First-principles data

formula	symmetry	system	method	remark	isotropic ¹⁹⁵Pt hyperfine coupling constant A_iso [MHz]
diamond cubic Si	Fd-3m	Pt on Si's site, charge +1, spin 1/2, about C3v symmetry, nucleus: Pt with 4 Si at 2.36 to 2.37 Å, part of the defect, 2.37 Å from the atom with the most spin	HSE06 hybrid DFT	transition-metal guests' couplings missed their lab check; much of the isotropic part may be the PAW potential's error; the orbital term is left out, and may be large	-266